Calculated properties

compound  theory  barrier height from the adsorbed reactant to the transition state [eV]
the reaction SiH2F* → SiHF* + H* on Ru(0001)  RPBE//rev-vdW-DF2  0.02